DFT (r2SCAN) gives the (10-10) surface plane of MAX-phase Ti2GaC (slab: large) a DFT-r2SCAN adsorption energy of atomic hydrogen of -0.721 eV. DFT (r2SCAN) gives Sc2RuAl3 (P63/mmc) an elongation of the Wulff polyhedron of 1.26, a flatness of the Wulff polyhedron of 1, an area fraction of the dominant facet family in the Wulff shape of 36 %, a surface energy weighted by Wulff facet area fractions of 1.67 J m-2, a formation energy of a 5 nm nanoparticle of -0.474 eV per atom and a sphericity of the Wulff shape of 0.96. r2SCAN+rVV10 predicts that rhombohedral GaAl4Sb5 (R3m, no. 160) has a magnetic moment per atom of 0.00 μB per atom. hybrid DFT (HSE06) gives triclinic ZnIn2SeS3 (P1, no. 1) a theoretical energy gap of 2.37 eV.